{"formula": "potassium actinium sulfide (KAcS2)", "sg": "R-3m", "xc": "r2SCAN+rVV10", "binding energy of the indirect exciton with the ions' screening [eV]": 0.1644, "binding energy of the lowest exciton with the ions' screening [eV]": 0.1644, "radius of the lowest exciton with the ions' screening [Å]": 6.0, "share by which the ions weaken the binding of the lowest exciton, be it direct or indirect [%]": 46, "phonon energy under which nine tenths of the ions' screening lies [meV]": 34}